crystal; case; functional; remark; result
amorphous In-Ga-Zn oxide (In:Ga:Zn = 1:1:2); "Zn atom (bonded to 4 O; 2.48 Å from the defect) at interstitial H (charge -1; as a hydroxyl; nearest metals Zn at 2.5 Å, Zn at 2.6 Å, Ga at 2.9 Å, In at 3.4 Å and Ga at 3.5 Å)"; HSE06 on r²SCAN geometries; "such values missed their lab check; a learned potential made the glass; metals trap two of the electrons, and in HSE06 such forms are almost never as stable as charge +1"; ⁶⁷Zn quadrupole coupling constant (C_Q) 23.9 MHz
a-InGaZnO4 (cooling rate 270 K/ps); Zn atom (bonded to 4 O at 1.93 to 2.12 Å), defect-free, quenched sample 6; LAK on r²SCAN geometries; "such values missed their lab check; a learned potential made the glass"; ⁶⁷Zn quadrupole coupling constant (C_Q) 25.3 MHz
amorphous multicomponent oxide with In, Ga and Zn cations in a mole ratio of 1:1:4; "Zn atom (neighbours O at 1.89, 1.91 and 1.92 Å; nearest metal Zn at 2.85 Å; 2.32 Å from the defect) at an O vacancy (charge +2; the missing O was bonded to 1 In, 1 Ga and 1 Zn; nearest metals In at 2.2 Å, Zn at 2.3 Å, Ga at 2.8 Å, Zn at 3.1 Å and Zn at 3.4 Å)"; HSE06 on r²SCAN geometries; "such values missed their lab check; a learned potential made the glass"; "⁶⁷Zn quadrupole coupling constant (C_Q) 52.3 MHz; electric field gradient asymmetry parameter 0.15"
amorphous multicomponent oxide with In, Ga and Zn cations in a mole ratio of 2:2:1; "Zn atom (bonded to 4 O; 2.44 Å from the defect) at interstitial H (charge -1; as a hydroxyl; nearest metals Ga at 2.4 Å, Zn at 2.4 Å, Ga at 2.6 Å, In at 2.8 Å and Zn at 2.9 Å)"; HSE06 on r²SCAN geometries; "such values missed their lab check; a learned potential made the glass; it may ionize in a larger cell; metals trap two of the electrons, and in HSE06 such forms are almost never as stable as charge +1"; ⁶⁷Zn quadrupole coupling constant (C_Q) 18.6 MHz
amorphous ternary oxide containing indium and zinc in a mole ratio of 1 to 3; Zn atom (bonded to 4 O at 1.95 to 2.05 Å), defect-free, quenched sample 2; HSE06 on r²SCAN geometries; "such values missed their lab check; a learned potential made the glass"; ⁶⁷Zn quadrupole coupling constant (C_Q) 19.6 MHz
amorphous In-Ga-Zn oxide (In:Ga:Zn = 2:1:2); "Zn atom (bonded to 4 O; 4.00 Å from the defect) at an O vacancy (charge +2; the missing O was bonded to 2 In and 1 Zn; nearest metals In at 2.1 Å, In at 2.4 Å, Zn at 2.7 Å, Ga at 3.1 Å and Zn at 3.4 Å)"; LAK on r²SCAN geometries; "such values missed their lab check; a learned potential made the glass"; ⁶⁷Zn quadrupole coupling constant (C_Q) 27.6 MHz
amorphous In-Ga-Zn oxide (In:Ga:Zn = 1:3:6); "Zn atom (bonded to 5 O; to 4 O without the defect; 2.37 Å from the defect) at interstitial H (charge -1; as a hydroxyl; nearest metals Zn at 2.4 Å, Zn at 2.4 Å, In at 2.6 Å, Zn at 2.7 Å and Zn at 2.7 Å)"; LAK on r²SCAN geometries; "such values missed their lab check; a learned potential made the glass; metals trap two of the electrons, and in HSE06 such forms are almost never as stable as charge +1"; ⁶⁷Zn quadrupole coupling constant (C_Q) -13.0 MHz
amorphous multicomponent oxide with In, Ga and Zn cations in a mole ratio of 4:2:3; Zn atom (bonded to 5 O at 1.96 to 2.10 Å), defect-free, quenched sample 4; r²SCAN with semicore states; "such values missed their lab check; a learned potential made the glass"; ⁶⁷Zn quadrupole coupling constant (C_Q) 19.5 MHz
amorphous ternary oxide containing indium and zinc in a mole ratio of 1 to 1; "Zn atom (bonded to 4 O; 3.98 Å from the defect) at an O vacancy (charge +2; the missing O was bonded to 1 In and 3 Zn; nearest metals Zn at 2.0 Å, Zn at 2.2 Å, Zn at 2.5 Å, In at 2.6 Å and Zn at 3.4 Å)"; DFT-r2SCAN; "such values missed their lab check; a learned potential made the glass"; "⁶⁷Zn quadrupole coupling constant (C_Q) 42.2 MHz; electric field gradient asymmetry parameter 0.24"
amorphous ternary oxide containing gallium and zinc in a mole ratio of 1 to 5; "Zn atom (bonded to 3 O; to 4 O without the defect; 1.70 Å from the defect) at an O vacancy (charge 0; the missing O was bonded to 2 Ga and 1 Zn; nearest metals Ga at 1.4 Å, Ga at 1.6 Å, Zn at 1.7 Å, Zn at 3.3 Å and Zn at 3.4 Å)"; LAK on r²SCAN geometries; "such values missed their lab check; a learned potential made the glass"; ⁶⁷Zn quadrupole coupling constant (C_Q) 20.9 MHz
amorphous multicomponent oxide with In, Ga and Zn cations in a mole ratio of 3:1:2; "Zn atom (bonded to 4 O; 3.75 Å from the defect) at an O vacancy (charge 0; the missing O was bonded to 2 In, 1 Ga and 1 Zn; nearest metals Ga at 1.5 Å, In at 1.9 Å, Zn at 2.0 Å, In at 2.6 Å and Ga at 3.0 Å)"; HSE06 on r²SCAN geometries; "such values missed their lab check; a learned potential made the glass"; ⁶⁷Zn quadrupole coupling constant (C_Q) -13.7 MHz
amorphous multicomponent oxide with In, Ga and Zn cations in a mole ratio of 1:3:2; Zn atom (bonded to 4 O at 1.93 to 2.05 Å) (the higher in coupling of 2 such), defect-free, quenched sample 2; DFT-r2SCAN; "such values missed their lab check; a learned potential made the glass"; "⁶⁷Zn quadrupole coupling constant (C_Q) 25.4 MHz; electric field gradient asymmetry parameter 0.67"